Calculated properties

## Ag2Ti (space group P6/mmm)
HSE06 results
C13: 47.15 GPa
C33: 272.7 GPa
C44: 18.12 GPa
Hill-averaged Poisson ratio: 0.346
speed of sound (longitudinal, polycrystalline): 4.413 km/s
polycrystalline shear wave velocity: 2.141 km/s

## LaSb2O4Br (space group P4/mmm)
vdW-DF-cx results
C13: 37.17 GPa
C33: 95.18 GPa
C44: 28.90 GPa
Hill-averaged Poisson ratio: 0.268
speed of sound (longitudinal, polycrystalline): 4.596 km/s
polycrystalline shear wave velocity: 2.587 km/s

## TiCu2Ag2S4 (space group I-42m)
HISS results
C13: 42.78 GPa
C33: 81.33 GPa
C44: 17.32 GPa
Hill-averaged Poisson ratio: 0.324
speed of sound (longitudinal, polycrystalline): 4.280 km/s
polycrystalline shear wave velocity: 2.183 km/s

## InTl2LuCl6 (space group R3)
PBEsol results
C13: 15.26 GPa
C33: 14.13 GPa
C44: 6.49 GPa
Hill-averaged Poisson ratio: 0.393
speed of sound (longitudinal, polycrystalline): 2.171 km/s
polycrystalline shear wave velocity: 0.910 km/s

## Mg2BiSbO6 (space group R-3)
PBEsol results
C13: 89.75 GPa
C33: 243.1 GPa
C44: 74.90 GPa
Hill-averaged Poisson ratio: 0.275
speed of sound (longitudinal, polycrystalline): 6.339 km/s
polycrystalline shear wave velocity: 3.534 km/s

## Zn2AuBa (space group R-3m)
HSE06 results
C13: 18.08 GPa
C33: 62.91 GPa
C44: 6.13 GPa
Hill-averaged Poisson ratio: 0.353
speed of sound (longitudinal, polycrystalline): 2.949 km/s
polycrystalline shear wave velocity: 1.406 km/s

## ScIn2AlN4 (space group R-3m)
PBEsol results
C13: 99.21 GPa
C33: 409.2 GPa
C44: 100.3 GPa
Hill-averaged Poisson ratio: 0.259
speed of sound (longitudinal, polycrystalline): 7.349 km/s
polycrystalline shear wave velocity: 4.191 km/s

## AlCuAg (space group P-6m2)
PBEsol results
C13: 61.40 GPa
C33: 230.2 GPa
C44: 29.27 GPa
Hill-averaged Poisson ratio: 0.327
speed of sound (longitudinal, polycrystalline): 4.961 km/s
polycrystalline shear wave velocity: 2.517 km/s

## In4AlP4As (space group I-4m2)
PBEsol results
C13: 53.58 GPa
C33: 95.15 GPa
C44: 43.19 GPa
Hill-averaged Poisson ratio: 0.291
estimated Vickers hardness (empirical correlation): 4.983 GPa
speed of sound (longitudinal, polycrystalline): 4.945 km/s

## HfNa2I6 (space group R-3)
rVV10 results
C13: 8.52 GPa
C33: 24.42 GPa
C44: 7.55 GPa
Hill-averaged Poisson ratio: 0.275

## ordered Mg0.2Cd0.8Te (space group I-4m2)
PBEsol results
C13: 34.59 GPa
C33: 50.42 GPa
C44: 18.81 GPa
Hill-averaged Poisson ratio: 0.348
speed of sound (longitudinal, polycrystalline): 3.275 km/s
polycrystalline shear wave velocity: 1.580 km/s

## BeNaP (space group P-6m2)
PBEsol results
C13: 5.57 GPa
C33: 74.41 GPa
C44: 13.77 GPa
Hill-averaged Poisson ratio: 0.231
speed of sound (longitudinal, polycrystalline): 7.015 km/s
polycrystalline shear wave velocity: 4.148 km/s

## ordered Hg0.5Mg0.5S (space group P3m1)
LDA results
C13: 47.00 GPa
C33: 94.66 GPa
C44: 13.85 GPa
Hill-averaged Poisson ratio: 0.381
speed of sound (longitudinal, polycrystalline): 4.063 km/s
polycrystalline shear wave velocity: 1.779 km/s

## In2AuNb (space group P4/mmm)
PBEsol results
C13: 105.9 GPa
C33: 183.0 GPa
C44: 62.33 GPa
unscreened plasma energy averaged over polarisation directions: 4.240 eV
unscreened plasma energy in the basal plane: 4.197 eV
intraband plasma frequency ωp (E ∥ c): 4.323 eV

## PtRh2Pd (space group I-4m2)
PBEsol results
C13: 211.2 GPa
C33: 389.9 GPa
C44: 138.2 GPa
unscreened plasma energy averaged over polarisation directions: 6.744 eV
unscreened plasma energy in the basal plane: 7.342 eV
intraband plasma frequency ωp (E ∥ c): 5.352 eV

## KTlPb2Br6 (space group R3)
rev-vdW-DF2 results
C13: 15.75 GPa
C33: 14.86 GPa
C44: 4.05 GPa
Hill-averaged Poisson ratio: 0.409
speed of sound (longitudinal, polycrystalline): 2.117 km/s
polycrystalline shear wave velocity: 0.831 km/s

## ordered W0.5Mo0.5Pt (space group P4/mmm)
PBEsol results
C13: 219.3 GPa
C33: 503.6 GPa
C44: 205.2 GPa
Hill-averaged Poisson ratio: 0.281
speed of sound (longitudinal, polycrystalline): 5.337 km/s
polycrystalline shear wave velocity: 2.944 km/s

## AlAgZr2 (space group P4/mmm)
HSE06 results
C13: 93.93 GPa
C33: 150.9 GPa
C44: 77.72 GPa
Hill-averaged Poisson ratio: 0.339
speed of sound (longitudinal, polycrystalline): 4.870 km/s
polycrystalline shear wave velocity: 2.404 km/s

## Ru2Ni (space group P-3m1)
SG4 results
C13: 136.9 GPa
C33: 554.0 GPa
C44: 122.0 GPa
unscreened plasma energy averaged over polarisation directions: 7.390 eV
unscreened plasma energy in the basal plane: 7.982 eV
intraband plasma frequency ωp (E ∥ c): 6.035 eV

## B4NAs2Bi (space group I-4)
PBEsol results
C13: 93.98 GPa
C33: 270.9 GPa
C44: 141.7 GPa
Hill-averaged Poisson ratio: 0.186
speed of sound (longitudinal, polycrystalline): 6.661 km/s
polycrystalline shear wave velocity: 4.135 km/s

## GaSc2P (space group R-3m)
PBEsol results
C13: 60.35 GPa
C33: 105.9 GPa
C44: 54.64 GPa
unscreened plasma energy averaged over polarisation directions: 4.196 eV
unscreened plasma energy in the basal plane: 4.529 eV
intraband plasma frequency ωp (E ∥ c): 3.434 eV

## Ti2RuZn (space group P4/mmm)
HSE06 results
C13: 123.6 GPa
C33: 215.0 GPa
C44: 98.60 GPa
Hill-averaged Poisson ratio: 0.269
speed of sound (longitudinal, polycrystalline): 6.345 km/s
polycrystalline shear wave velocity: 3.568 km/s

## AlZnBSe4 (space group I-4)
PBEsol results
C13: 47.99 GPa
C33: 76.89 GPa
C44: 43.37 GPa
Hill-averaged Poisson ratio: 0.279
speed of sound (longitudinal, polycrystalline): 4.437 km/s
polycrystalline shear wave velocity: 2.456 km/s

## Ag7Co (space group I4/mmm)
PBEsol results
remark: not the ground state
C13: 113.3 GPa
C33: 148.5 GPa
C44: 62.71 GPa
maximum local spin moment: 1.732 μB
Hill-averaged Poisson ratio: 0.356
speed of sound (longitudinal, polycrystalline): 4.095 km/s